Computed values

compound  symmetry  case  functional  remark  result
orthorhombic NbLaO4(111)  No. 60  -  r²SCAN+rVV10  -  surface energy 0.9 J/m²
orthorhombic AlInAs2  No. 33  -  an optimally tuned hybrid with spin-orbit coupling  -  computed band gap 1.6 eV
rhombohedral RuBi25O40  No. 146  -  r2SCAN  -  density 9.00 g/cm³; energy above competing phases 45 meV/atom; cohesive energy 3.91 eV/atom
hexagonal NiCo3(30-31)  No. 194  -  r2SCAN  -  surface energy 2.6 J/m²
Ca2NiAl4Si2  I4/mmm  (001) surface  r2SCAN  on (001), next to Ca and Si  barrier to splitting gaseous H2 in r2SCAN 0.79 eV; energy of H2's fragments side by side in r2SCAN 0.52 eV; transition-state energy for splitting H2 in r2SCAN 0.79 eV
hexagonal Hf4U2NaP7(0001)  No. 187  -  r2SCAN  -  surface energy 0.6 J/m²
tetragonal AlMn3  No. 139  neutral manganese vacancy defect, manganese chemical potential at its upper limit  r2SCAN  -  formation energy 1.8 eV
Y4Ta12O35S  P1  -  r²SCANh  -  volume 12 Å³ per atom
monoclinic Bi3CrGeVO12  No. 11  -  HSE06  -  computed band gap 3.0 eV
orthorhombic GeOsSe  No. 31  -  r2SCAN  -  computed band gap 0.8 eV
monoclinic NbErSr2O6  No. 12  -  r2SCAN  4f moments left out  net magnetic moment 0.0 μB per atom
Sr7Al4O12Te  P4/mmm  -  DD-r²SCANH with spin-orbit coupling  -  excess of the least direct gap over the band gap by DD-r2SCANH 0.12 eV